Task: estimate the HSE06 (relaxed in HSE06) + transition-state theory with r2SCAN prefactors result for F on O's site in amorphous InGaZnO4 of low density (5.24 g/cm³) (mean over sites) (remark: a learned potential made the glass; not checked against measurements; a lower hop is often missed; one hop doesn't show how mobile it is).
Answer: lg of the lowest-barrier F migration-hop rate in s⁻¹, charge +1, at 100 °C -4.0, lg of the lowest-barrier F migration-hop rate in s⁻¹, charge +1, at 250 °C 1.0 and lg of the lowest-barrier F migration-hop rate in s⁻¹, charge +1, at 400 °C 3.7

Q: What does HSE06 (relaxed in HSE06) + transition-state theory with r2SCAN prefactors give for O interstitial in amorphous In-Ga-Zn-O (In:Ga:Zn = 4:2:3) (mean across sites) (remark: a learned potential made the glass; not checked against measurements; it may sooner change its charge at most sites; a lower hop is often missed)?
A: The log10 ν for the lowest-barrier O–O bond handover to another pair of O, ν in s⁻¹, q = 0, at 100 °C is -5.2, the log10 ν for the lowest-barrier O–O bond handover to another pair of O, ν in s⁻¹, q = 0, at 250 °C is 0.0 and the log10 ν for the lowest-barrier O–O bond handover to another pair of O, ν in s⁻¹, q = 0, at 400 °C is 2.9.

Q: What does DD-PBE0 + transition-state theory with r2SCAN prefactors give for interstitial H in amorphous In-Ga-Zn oxide (In:Ga:Zn = 3:2:1) (mean over sites) (remark: a learned potential made the glass; not checked against measurements; in r2SCAN it would probably ionise first at some sites)?
A: The log10(k/s⁻¹) of the lowest-barrier metal-to-metal H hop at 100 °C, q = -1 is 2.6.

Q: What does DD-PBE0 + transition-state theory with r2SCAN prefactors give for an O vacancy holding one H in amorphous Ga-Sn oxide (Ga:Sn = 1:1) (mean over sites) (remark: a learned potential made the glass; not checked against measurements)?
A: The log10 of the hop rate (s⁻¹) for the lowest-barrier jump of metal-bound H to form a hydroxyl, charge state +1, 100 °C is -1.6, the log10 of the hop rate (s⁻¹) for the lowest-barrier jump of metal-bound H to form a hydroxyl, charge state +1, 250 °C is 2.5 and the log10 of the hop rate (s⁻¹) for the lowest-barrier jump of metal-bound H to form a hydroxyl, charge state +1, 400 °C is 4.8.

Task: estimate the HISS + transition-state theory with r2SCAN prefactors result for an O vacancy occupied by a single H atom in amorphous In-Ga-Sn-O (In:Ga:Sn = 4:1:1) (mean across sites) (remark: a learned potential made the glass; not checked against measurements; in r2SCAN it would probably ionise first at some sites).
Answer: log10 of the hop rate (s⁻¹) for the lowest-barrier jump of metal-bound H to form a hydroxyl, charge state +1, 100 °C -2.7, log10 of the hop rate (s⁻¹) for the lowest-barrier jump of metal-bound H to form a hydroxyl, charge state +1, 250 °C 1.8 and log10 of the hop rate (s⁻¹) for the lowest-barrier jump of metal-bound H to form a hydroxyl, charge state +1, 400 °C 4.4

Q: What does HISS + transition-state theory with r2SCAN prefactors give for interstitial H in amorphous In2O3 (in cells of 150 atoms) (mean across sites) (remark: a learned potential made the glass; not checked against measurements)?
A: The log₁₀ Γ (Γ in s⁻¹), minimum-barrier O-to-O proton hop, charge +1, T = 100 °C is 2.9, the log₁₀ Γ (Γ in s⁻¹), minimum-barrier O-to-O proton hop, charge +1, T = 250 °C is 5.8 and the log₁₀ Γ (Γ in s⁻¹), minimum-barrier O-to-O proton hop, charge +1, T = 400 °C is 7.4.

Task: estimate the HISS + transition-state theory with r2SCAN prefactors result for H interstitial in amorphous In-Ga-Zn-O (In:Ga:Zn = 1:1:2) (mean across sites) (remark: a learned potential made the glass; not checked against measurements; only 10 of 32 sites gave a value; in r2SCAN it would probably ionise first at some sites; a larger cell would probably lower r2SCAN's barrier at most sites).
Answer: log10 of the hop rate (s⁻¹) for the lowest-barrier jump of metal-bound H to form a hydroxyl, charge state -1, 250 °C 0.1

Q: What does r2SCAN + transition-state theory give for an O vacancy in amorphous In-Sn-Zn oxide (In:Sn:Zn = 1:1:1) (mean over sites) (remark: a learned potential made the glass; not checked against measurements)?
A: The common logarithm of the vacancy jump frequency in s⁻¹ over the lowest barrier, charge state +2, at 100 °C is 5.3, the common logarithm of the vacancy jump frequency in s⁻¹ over the lowest barrier, charge state +2, at 250 °C is 7.5 and the common logarithm of the vacancy jump frequency in s⁻¹ over the lowest barrier, charge state +2, at 400 °C is 8.7.